{"compound": "α-cristobalite SiO2(101) with a single-silanol density of 4.9 nm⁻²", "system": "band of the umbrella of CH3 bonded to Si (3 modes per cell) at the reacting site before the step O-SiMe3* + AlMe2(OiPr) → O-AlMe(OiPr)* + SiMe4 (earlier: SiMe3(NMe2) binds at O-H and loses NMe2 as HNMe2), slab model with a cell area of 1.6 nm²", "method": "DFT (PBEsol)", "remark": "not checked against measurements", "per-cell infrared absorption intensity for light polarized normal to the surface [km/mol]": 19}
{"compound": "clean Ge(100)-p(2×2) with buckled dimers", "system": "band of the skeletal bend at N bonded to two C, Ge and Hf (mixed with the skeletal bend at Ge bonded to three Ge and N; rock of CH3 bonded to C; the highest in wavenumber of 3 such; one mode per cell) at the reacting site after the step Hf(NEtMe)4 → Hf(NEtMe)3* + NEtMe*, slab model with a cell area of 1.3 nm²", "method": "DFT (PBEsol)", "remark": "not checked against measurements; another conformer than in r2SCAN+rVV10; the product may have lower forms; rough, from few k-points", "integrated IR absorption intensity per cell, summed over both in-plane polarisations [km/mol]": 120}
{"compound": "β-Si3N4(0001) with 6.0 NH2/nm² and 6.0 NH/nm²", "system": "band of the rock of SiH3 bonded to N (mixed with the bend of NH bonded to two Si; one mode per cell) at the reacting site after the step N-H* + SiH3(NiPr2) → N-SiH3* + HNiPr2, slab model with a cell area of 1.5 nm²", "method": "r2SCAN+rVV10", "remark": "not checked against measurements; the product may have lower forms", "per-cell infrared absorption intensity for light polarized normal to the surface [km/mol]": 1.6}
{"compound": "(2×2)-O/Ru(0001), 0.25 ML in hcp hollow sites", "system": "band of the antisymmetric Ti-O stretch of O bonded to three Ru and Ti (mixed with the Ru-O stretch of O bonded to three Ru and Ti; symmetric Ti-N stretch of N bonded to two C and Ti; one mode per cell) at the reacting site after the step Ti(NMe2)4 → Ti(NMe2)3* + NMe2*, slab model with a cell area of 1.0 nm²", "method": "r2SCAN+rVV10", "remark": "not checked against measurements; the product may have lower forms", "per-cell infrared absorption intensity for light polarized normal to the surface [km/mol]": 12}